Calculated properties

Calculations on AgSnSb2 [Cmmm] with DFT-PBEsol yield a ΔH_f of 0.07 eV per atom.
Calculations on Al4HfTiO10 [Amm2, orthorhombic] with MACE-MPA-0 (machine-learned potential) yield a ΔH_f of -3.25 eV per atom.
When ZrC (Fm-3m) is measured, the formation enthalpy is -45 kcal/mol (298 K). Calculations on ZrC (zirconium(IV) carbide) [P6/mmm, hexagonal] with DFT-PBEsol yield a ΔH_f of -0.19 eV per atom.
Calculations on Li4CuSi [P4/mmm] with AM05 yield a ΔH_f of 0.22 eV per atom.
With DFT (LDA), we obtain for Ga7P2As5 [R3m, rhombohedral] (remark: doubtful: it includes the strain energy of another functional's geometry) a ΔH_f of -0.33 eV per atom.
Calculations on Ca3SbIBr2 [P4/mmm, tetragonal] with DFT-r2SCAN yield a ΔH_f of -1.93 eV per atom.
With DFT-PBEsol, we obtain for Bi3GaO [Pm-3m, cubic] a ΔH_f of -0.07 eV per atom.
With revTPSS, we obtain for La6SnPbO4 [Cmmm, orthorhombic] (remark: doubtful: it includes the strain energy of another functional's geometry) a ΔH_f of -2.21 eV per atom.